Computed values

compound & symmetry & system & method & result \\
\hline
trigonal BaSi2 & P-3m1 & (01-11) surface & the study of adsorption in BEEF-vdW (on RPBE's structures) & BEEF-vdW ensemble uncertainty in the H adsorption energy 0.09 eV; standard deviation σ$_{BEEF}$ of the binding energy of adsorbed CO 0.24 eV; BEEF-vdW error estimate for the adsorption energy of H relative to that of CO 0.17 eV \\
Au3Sb & Pmmn & (001) surface & the study of adsorption in BEEF-vdW (on RPBE's structures) & BEEF-vdW ensemble uncertainty in the H adsorption energy 0.22 eV; standard deviation σ$_{BEEF}$ of the binding energy of adsorbed OOH 0.29 eV; BEEF-vdW error estimate for the adsorption energy of H relative to that of OOH 0.43 eV \\
(10-10) Zr$_{5}$InBi$_{3}$ surface & P6$_{3}$/mcm, hexagonal & - & the study of adsorption in BEEF-vdW (on RPBE's structures) & BEEF-vdW ensemble uncertainty in the H adsorption energy 0.08 eV \\
TaB & Cmcm & (111) surface & the study of adsorption in BEEF-vdW (on RPBE's structures) & BEEF-vdW ensemble uncertainty in the H adsorption energy 0.11 eV \\
(10-10) Li$_{2}$Pd$_{3}$Pb$_{3}$ surface & P6$_{3}$/mcm, hexagonal & - & the study of adsorption in BEEF-vdW (on RPBE's structures) & BEEF-vdW ensemble uncertainty in the H adsorption energy 0.12 eV; standard deviation σ$_{BEEF}$ of the binding energy of adsorbed CO 0.15 eV; BEEF-vdW error estimate for the adsorption energy of H relative to that of CO 0.10 eV \\
(111) Hf$_{2}$AlSi surface & Amm2, orthorhombic & - & the study of adsorption in BEEF-vdW (on RPBE's structures) & BEEF-vdW ensemble uncertainty in the H adsorption energy 0.09 eV \\
(001) ScCuIn$_{2}$ surface & I4/mmm, tetragonal & - & the study of adsorption in BEEF-vdW (on RPBE's structures) & BEEF-vdW ensemble uncertainty in the H adsorption energy 0.07 eV; BEEF-vdW ensemble uncertainty in the S adsorption energy 0.19 eV; BEEF-vdW error estimate for the adsorption energy of hydrogen relative to that of sulfur 0.17 eV \\